Computed values

r²SCAN+rVV10 predicts that KAuAsS3 in C2/m has a V/N of 25.3 Å³ per atom.
r2SCAN predicts that YScRhIr in F$\bar{4}$3m has an Im ε$_{inter}$ at ħω = 0.5 eV of 135, an Im ε$_{inter}$ at ħω = 0.75 eV of 71, an Im ε$_{inter}$ at ħω = 1 eV of 47, an Im ε$_{inter}$ at ħω = 1.25 eV of 25, an Im ε$_{inter}$ at ħω = 1.5 eV of 18 and an Im ε$_{inter}$ at ħω = 2 eV of 9.7.
HSE06 gives C13H14CuN4O2S in P-1 a magnitude of the largest Cu magnetic moment within atomic spheres of 0.64 Bohr magnetons.
HSE06 predicts that BaAl$_4$O$_7$ in Pmn2$_1$ has a computed E$_g$^dir of 6.26 eV and a computed electronic band gap E$_g$ with SOC included of 6.06 eV.
r2SCAN gives Hf$_2$CuGe$_4$ in Cmcm an average Bader charge of Hf of 1.54 e, an average Bader charge of Cu of -0.16 e and an average Bader charge of Ge of -0.73 e.
r²SCAN+rVV10 predicts that NH4F in P-43m has a d$_{NN}$(N–H) of 1.04 Å and a d$_{NN}$(H–F) of 1.77 Å.
r2SCAN predicts that NbV$_5$Ir$_2$ in P$\bar{4}$m2 has a V–V nearest-neighbor distance of 2.39 Å, a d$_{NN}$(Nb–V) of 2.42 Å and a d$_{NN}$(V–Ir) of 2.67 Å.
r²SCAN+rVV10 predicts that CsBaVS4 in Pnma has a d$_{NN}$(V–S) of 2.14 Å, a d$_{NN}$(Ba–S) of 3.17 Å and a d$_{NN}$(Cs–S) of 3.50 Å.
r2SCAN predicts that Ca2Rh5Ge4 in Fmmm has an Im ε$_{inter}$ at ħω = 0.5 eV of 56, an Im ε$_{inter}$ at ħω = 0.75 eV of 39, an Im ε$_{inter}$ at ħω = 1 eV of 31, an Im ε$_{inter}$ at ħω = 1.25 eV of 22, an Im ε$_{inter}$ at ħω = 1.5 eV of 17 and an Im ε$_{inter}$ at ħω = 2 eV of 13.
r2SCAN gives BaPt$_4$CuSn$_2$ in R$\bar{3}$m (remark: metallic, and in good metals electrons carry most of the heat) a B/G of 3.92, a speed of longitudinal sound waves of 3.27 km s⁻¹, a transverse wave speed c$_T$ of 1.43 km s⁻¹, an average sound velocity of 1.61 km s⁻¹, a Debye characteristic temperature of 175 K and a minimum lattice thermal conductivity κ$_{min}$ of 0.45 W/m·K.
r2SCAN predicts that Cu2AgSn4 in R-3m has a V/N of 21.3 Å³ per atom.
r2SCAN predicts that DyB2C2 in P4/mbm has a maximum ρλ over the transport axes of 15.5 ×10⁻¹⁶ Ω m².
r²SCAN+rVV10 gives BaAgPuTe$_3$ in Cmcm an electric field gradient (EFG) V$_{zz}$ at silver nuclei of 1.74 ×10²¹ V/m², an asymmetry parameter η of the Ag EFG tensor of 0.99, an electric field gradient (EFG) V$_{zz}$ at barium nuclei of -2.53 ×10²¹ V/m², an asymmetry parameter η of the Ba EFG tensor of 0.08, an absolute value of eQV_zz/h at the barium nucleus of 14.4 MHz and a highest pure quadrupole resonance frequency of barium of 7.22 MHz.
r²SCAN+U gives Sr$_5$Fe$_3$W$_2$O$_{15}$ in I4/m a d$_{NN}$(W–O) of 1.90 Å, a d$_{NN}$(Fe–O) of 1.93 Å and a d$_{NN}$(Sr–O) of 2.55 Å.
r2SCAN predicts that magnesium thioindate in Fd$\bar{3}$m has an asymmetry parameter η of the S EFG tensor of 0.00, an absolute value of eQV_zz/h at the sulfur nucleus of 0.377 MHz and a highest pure quadrupole resonance frequency of sulfur of 0.188 MHz.
r²SCAN+rVV10 gives Hg$_3$Bi$_4$Sb$_2$ in P$\bar{1}$ a bulk modulus B of 26 GPa.
r²SCAN+rVV10 predicts that Tl$_2$In$_3$GaI$_6$ in C2/m has a heat of formation of -0.51 eV/atom.
r2SCAN gives Sr3Ni2Ir7 in R-3m a ħω_p of 3.39 eV, an rms band velocity at the Fermi level of 3.15 ×10⁵ m/s, a product of electrical resistivity ρ and carrier mean free path λ of 14.6 ×10⁻¹⁶ Ω m², a lowest free-carrier plasma energy of 2.68 eV, a plasma frequency along the direction where it is highest of 3.69 eV and a ρλ along the most favorable axis of 12.8 ×10⁻¹⁶ Ω m².
r2SCAN gives Ce2PaO6 in Immm a maximum ρλ over the transport axes of 594 ×10⁻¹⁶ Ω m² and a spin polarisation of the current of 100 %.
r2SCAN gives TaW4 in I4/m a density of states at the Fermi energy of 0.35 per eV per atom.
r2SCAN predicts that V7Ni6 in R-3m has a V 3d orbital occupancy per atom of 4.0, a barycentre of the filled part of the V 3d band referenced to the Fermi energy of -1.83 eV, a Ni 3d orbital occupancy per atom of 8.8 and a barycentre of the filled part of the Ni 3d band referenced to the Fermi energy of -2.72 eV.
r²SCAN+U gives tetragonal TlBa2PrCu2O7 in P4/mmm, No. 123 a V/N of 14.8 Å³ per atom.
r²SCAN+U+rVV10 gives Mo$_2$NCl$_8$ in P2/c a maximum spin moment within an atomic sphere of 0.65 Bohr magnetons and a total energy of the lowest non-AM ordering minus that of the lowest AM ordering of -2.6 meV per magnetic atom.
r²SCAN+rVV10 gives BaDy$_2$Se$_4$ in Pnma an electron effective mass along b of 0.27 m_e, an electron mass parallel to the c-axis of 0.60 m_e and an electron effective mass along a of 1.0 m_e.
r2SCAN gives UAm$_6$O$_{12}$ in R$\bar{3}$ a magnetic polarization J of 1.46 T and a Fermi-level spin polarization of 100 %.
r2SCAN predicts that molybdenum diarsenide in C2/m has a heat of formation of -0.27 eV/atom.
r2SCAN gives NaMnSeS in Pmmn an absolute value of eQV_zz/h at the manganese nucleus of 23.6 MHz, a highest pure quadrupole resonance frequency of manganese of 6.95 MHz, an electric field gradient (EFG) V$_{zz}$ at selenium nuclei of -16.7 ×10²¹ V/m², an asymmetry parameter η of the Se EFG tensor of 0.15, an electric field gradient (EFG) V$_{zz}$ at sulfur nuclei of -2.37 ×10²¹ V/m² and an asymmetry parameter η of the S EFG tensor of 0.37.
r2SCAN gives antiperovskite Ni$_3$CuN a d ln μ/d ln V of the magnetic moment μ of 3.79 and a bulk modulus B of 217 GPa.
r²SCAN shifted to the HSE06 gap predicts that Ca$_2$HgO$_2$Cl$_2$ in C2/m has a static refractive index n(0) of 1.81, an electronic contribution to the dielectric constant of 3.29, a refractive index at 589 nm of 1.84, a long-wavelength refractive-index anisotropy of 0.107, a birefringence value (Δn) at λ = 589 nm of 0.118 and a ν$_d$ of 37.
r2SCAN gives Mg$_2$PdAu in Fm$\bar{3}$m a N_4d(E$_F$) of Pd in states/(eV·Pd atom) of 0.16 and a N_5d(E$_F$) of Au in states/(eV·Au atom) of 0.053.
r²SCAN+U+rVV10 shifted to the HSE06 gap gives BaAg$_2$MnBr$_8$ in P$\bar{1}$ a computed blueshift of the absorption onset from the bandgap of 0.07 eV, a direct absorption onset at α = 10 μm⁻¹ of 1.07 eV, an absorption coefficient at 589 nm from direct transitions of 22 per μm and a theoretical maximum power conversion efficiency of a 0.5 μm thick solar cell from direct absorption of 28.7 %.
r²SCAN+U predicts that BaAgCu2F8 in I-4 has a ħω_p of 0.95 eV, an rms band velocity at the Fermi level of 1.14 ×10⁵ m/s, a product of electrical resistivity ρ and carrier mean free path λ of 70.3 ×10⁻¹⁶ Ω m², a lowest free-carrier plasma energy of 0.14 eV, a plasma frequency along the direction where it is highest of 1.16 eV and a ρλ along the most favorable axis of 47.3 ×10⁻¹⁶ Ω m².